Calculated properties

At the rev-vdW-DF2 level, HfZr<sub>3</sub>S<sub>6</sub>Se<sub>2</sub> (#156) shows a median energy of optical transitions of 2.951 eV.

At the rVV10 level, SiMnSe<sub>4</sub> (#12) ((100) in-plane biaxial strain of -0.5%) shows a maximum distance from Se to its first-shell neighbors of 2.505 Å and a lattice strain perpendicular to the (100) planes of 0.752 %.

At the r2SCAN level, ZrPdSi (P-62m) shows a D(E) averaged from about 0.2 eV below to about 0.2 eV above E<sub>F</sub> of 0.406 states/eV per atom.

At the PBEsol level, Ni2In (P-3m1) shows a heat of formation of -0.1 eV per atom.

At the DD-PBE0 level, C<sub>4</sub>H<sub>8</sub>N<sub>10</sub>O<sub>8</sub> (#2) shows a computed band gap of 5.2 eV.

At the PET-MAD-S 1.6 (machine-learned potential) level, ZrGa<sub>2</sub>F<sub>8</sub> (#12) shows a volume of 14 Å^3/atom.

According to vdW-DF2, In5GaSb5As (P3m1) has a computed band gap of 0.0 eV.

According to rVV10, MnIrO<sub>4</sub> (#4) has an average Ir-site bond length (6 nearest neighbors) of 2.030 Å.

At the vdW-DF-cx level, K<sub>2</sub>InH<sub>5</sub> (#123) shows a Θ<sub>D</sub> (elastic) of 265.0 K.

According to SevenNet-0 (machine-learned potential), GeTiO<sub>3</sub> (#87) (remark: doubtful: it relaxed to a cell whose proportions differ from the given one's by over 8%; without LO-TO splitting) has a highest-frequency Γ mode without LO–TO splitting of 826 cm-1.

According to PBEsol, MnFeRhGe (#216) ((111) in-plane biaxial strain of -1.6%) has a computed band gap of 0.0 eV.

According to MS1, Ir<sub>2</sub>CoAl<sub>4</sub> (#123) has a volume of 14 Å^3/atom.

At the MACE-MPA-0 (machine-learned potential) level, Sc<sub>4</sub>Ni<sub>6</sub>SiGe (#164) ([11-20] axis strained uniaxially by -0.8%) shows a strain energy of 0.523 meV atom⁻¹ and a stress along the uniaxial loading direction (positive for tension) of -1.497 GPa.

At the r2SCAN level, LiBa2AuAs2 (P-6m2) shows an elastic constant C<sub>33</sub> of 72.89 GPa, an elastic constant C<sub>44</sub> of 29.08 GPa, a Hill-averaged Poisson ratio of 0.229, a longitudinal wave speed c<sub>L</sub> in a polycrystal of 3.775 km s⁻¹, a polycrystalline transverse sound velocity of 2.240 km s⁻¹ and a Θ<sub>D</sub> (elastic) of 244.2 K.

According to mBEEF, AmOCl (P4/nmm) (+1.5% uniaxial strain along [110]) has a magnetic moment of 2.0 μ_B/atom.

At the evGW@r2SCAN level, PtSi2O4 (P21/c) shows a strong-absorption onset (α = 10 μm⁻¹) of 4.649 eV, a reflectance at 589 nm of 14.04 %, a real refractive index (589 nm) of 2.198, an absorption index k at 589 nm of 0.000, a real refractive index (193 nm) of 2.475 and an absorption index k at 193 nm of 0.567.